* PbCoRuO6 (space group No. 149), (11-20) face, film thickness 5.0 Å: PBEsol+DMFT largest lasting moment of a d shell in the paramagnet 2.647 μB, largest instantaneous moment of a d shell 2.854 μB
* beta-cobalt, (111) face, film thickness 4.0 Å: PBEsol+DMFT largest lasting moment of a d shell in the paramagnet 0.912 μB, largest instantaneous moment of a d shell 1.660 μB, mass enhancement of the quasiparticles 2.572